First-principles data

Compound	Symmetry	Case	experiment	Theory	Remark	Result
C1 Hf3 N4 Zr2	I4/mmm, no. 139	(110)-oriented surface, 6.8 Å film	-	HSE12s	doubtful	WF 2.2 eV
Os1 Si3 Th1	I4mm, no. 107	neutral Th-on-Os antisite, 25-atom cell	-	r2SCAN	-	mean outward displacement of first-shell atoms from the defect site 0.244 Å; largest displacement magnitude among host-lattice atoms 1.528 Å
SrRuSb2	P4/nmm	(100) surface, 10.9 Å film	-	PET-OMAD-S (machine-learned potential)	-	surface energy σ 1.0 J/m2
211 MAX phase Ti<sub>2</sub>AlC	-	-	-	MN15-L	-	density of states within about 0.4 eV of the Fermi energy 0.350 states/eV per atom
MgGd3O	R-3m	Cu substituting for Mg, 1 in 6	-	PBEsol	-	substitutional energy 0.6 eV
In1 Mg5	Amm2, no. 38	-	-	vdW-DF	-	density of states within about 0.4 eV of the Fermi energy 0.389 states/eV per atom
Na6CdGe2	C2/m	(010) surface, 5.2 Å film	-	vdW-DF-cx	doubtful: it includes the strain energy of another functional's geometry	surface energy σ 0.5 J/m2
Zr2TiCu	P4/mmm	(110) surface, 10.8 Å film	-	r2SCAN	-	average nearest-neighbor distance 2.776 Å; film thickness (nucleus to nucleus) 8.839 Å; shortest interatomic distance 2.706 Å
As1 Rh4 Sn3	Pm, no. 6	Pd incorporated on the Rh sublattice (next to 1 As, 2 Rh and 5 Sn), 1 in 16	-	r2SCAN	-	substitutional energy -0.2 eV
Cd2 Cu1 Mg1 O4	Cmmm, no. 65	-	-	SOGGA	-	enthalpy of formation -1.2 eV atom⁻¹
Cu1 Ni2 Ru1	P-6m2, no. 187	(11-20)-oriented surface, 3.8 Å film	-	HSE06	doubtful: it includes the strain energy of another functional's geometry	surface energy σ 1.6 J/m2
As1 C2 Se1 Ti4	P-6m2, no. 187	-	-	optB88-vdW	-	density of states within about 0.4 eV of the Fermi energy 0.489 states/eV per atom
N3 Y4	I4/mmm, no. 139	(100)-oriented surface, 4.9 Å film	-	HSE06	doubtful: it includes the strain energy of another functional's geometry	surface energy σ 1.0 J/m2
Fe4 Ni5 Pd1	Pmmm, no. 47	(110)-oriented surface, 6.1 Å film	-	r2SCAN	-	density of states within about 0.2 eV of the Fermi energy 0.801 states/eV per atom; spin polarization near E<sub>F</sub> -68.14 %; largest local magnetic moment (spin contribution) 3.109 μ_B
Co3 Pd1	I4/mmm, no. 139	-	-	PBEsol	-	theoretical bandgap energy 0.0 eV
moly disilicide	Pnma, no. 62	(001)-oriented surface, 4.2 Å film	-	PBEsol	-	surface energy σ 2.8 J/m2
Cl5 Cs2 Nb1 Se1	I4mm, no. 107	(100)-oriented surface, 14.6 Å film	-	MS2	-	EA 4.5 eV
Ir3Pt	P4/mmm	Fe substituting for Pt, 1 in 8	-	r2SCAN	-	substitutional energy -0.7 eV
Al1 B1 In2 P4	Amm2, no. 38	Pb incorporated on the Al sublattice, 1 in 4	-	r2SCAN	doubtful	substitutional energy 2.5 eV
Al2 Ti5 Zn1	C2/m, no. 12	-	-	HSE06	-	density of states within about 0.4 eV of the Fermi energy 0.681 states/eV per atom
Ga1 Ni3 Te2	P6<sub>3</sub>/mmc, no. 194	-	-	SevenNet-0 (machine-learned potential)	doubtful: it includes the strain energy of another functional's geometry	enthalpy of formation -0.3 eV atom⁻¹
ZnAs2	P43212	(100) surface, 8.0 Å film	-	PBEsol	-	surface energy σ 0.8 J/m2
F5 Rb2 Ti1	Immm, no. 71	(010)-oriented surface, 15.8 Å film	-	r2SCAN	-	density of states within about 0.2 eV of the Fermi energy 0.131 states/eV per atom; spin polarization near E<sub>F</sub> 99.99 %; largest local magnetic moment (spin contribution) 0.865 μ_B
Cu2 Hf1 S4 Tl2	C2/m, no. 12	(010)-oriented surface, 3.7 Å film	-	PBEsol	-	E<sub>vac</sub> − E<sub>VBM</sub> 5.2 eV
LaAu2	Imma	(110) surface, 5.9 Å film	-	PET-OMAD-S (machine-learned potential)	-	surface energy σ 1.0 J/m2
Al3 Ir1 Ru2 Sc3	P-62m, no. 189	-	-	LDA	doubtful: it includes the strain energy of another functional's geometry	enthalpy of formation -0.7 eV atom⁻¹
Ni3Al	Pmmn	(001) surface, 12.8 Å film	bulk Ni3Al (phase not stated): band gap 0 eV (metallic, no gap)	r2SCAN	-	theoretical bandgap energy 0.0 eV
Al2 In1 Y1	P4/mmm, no. 123	-	-	MS-B86bl	-	density of states within about 0.4 eV of the Fermi energy 0.362 states/eV per atom
Bi1 Pt2 Y2	P4/mbm, no. 127	(100)-oriented surface, 11.8 Å film	-	AM05	-	WF 3.0 eV
Ni1 Ru5	R32, no. 155	(10-10)-oriented surface, 5.3 Å film	-	r2SCAN	-	WF 4.6 eV
La1 Mg2 Pt2	P4/mmm, no. 123	-	-	r2SCAN	-	density of states within about 0.4 eV of the Fermi energy 0.500 states/eV per atom
CdZn4Te5	Cm	(010) surface, 6.5 Å film	-	sX-LDA	-	theoretical bandgap energy 2.0 eV